Computed values

Q: What does r2SCAN with HSE06 band edges give for a vacant O site (Va_O) in Ga2GeO5 (Pnnm) (4g (0.07, 0.14, 0)) (remark: further charges may be stable; The perfect crystal gains by a distortion that a defect or a carrier set off in another calculation, so it is probably unstable at 0 K, and these numbers are for the undistorted form)?
A: The emission FWHM at 300 K for hole capture in charge state 0 is 0.72 eV.

Task: estimate the HSE result for Li substituting for Cd (Li_Cd) in CdZnSe2 (I-42d) (remark: further charges may be stable).
Answer: trap level E_t − E_v (+/-) 0.07 eV and trap depth E_c − E_t (+/-) 1.83 eV

Task: estimate the r²SCAN result for DyCd3(010) surface (Cmcm) (Cd-terminated, with Dy beneath).
Answer: Cd surface-atom displacement along the outward normal, referenced to the slab center -0.12 Å

Task: estimate the r²SCAN result for phosphorus dissolved at low concentration in Heusler Co2FeGe (Fm-3m) (remark: it replaces Ge; with a chemical potential of -0.39 eV for the replaced atom).
Answer: solution enthalpy referenced to the pure solute element -0.43 eV

Q: What does HSE give for diffusion of interstitial Al in rutile titania (P42/mnm) (triply positive)?
A: The energy barrier for migration along [0 0 1] is 0.31 eV.

Task: estimate the r²SCAN result for SrCaGe2(010) surface (Pmc21) (CaGe-terminated, with SrGe beneath).
Answer: mean of the two principal surface stresses (tension positive) 0.1 N/m

Q: What does r2SCAN+rVV10 give for a self-trapped electron in ReI3 (P21/m) (remark: no self-trapped carrier was found)?
A: The self-trapping energy is 0.00 eV.

Task: estimate the r2SCAN+U result for the (010) facet of steedeite (NaMn2H2Si3BO11) (O-terminated, with 2 O beneath).
Answer: empty surface state depth below E_C 0.30 eV and mean of the two principal surface stresses (tension positive) 1.0 N/m

Q: What does r²SCAN give for a neutral vacant O site (Va_O) in CaCu3Ti4O12 (CCTO) (Im-3) (in the oxygen-rich limit)?
A: The ΔE_f is 3.7 eV.

Q: What does RPA+ on HSE06's orbitals give for Ag migration by the interstitial mechanism in Si2N2O (orthorhombic, charge +1) (remark: this method missed its lab check)?
A: The migration energy barrier in the [0 0 1] direction is 0.72 eV.

Q: What does HSE give for Al substituting for Si (Al_Si) in beta-tungsten disilicide?
A: The trap level E_t − E_v (0/-) is 0.00 eV and the trap depth E_c − E_t (0/-) is 0.44 eV.

Task: estimate the r2SCAN+rVV10 with HSE06 band edges result for P substituting for Si (P_Si) in orthorhombic silicon diselenide.
Answer: FWHM at 300 K of the luminescence from electron capture by a centre of charge +1 0.35 eV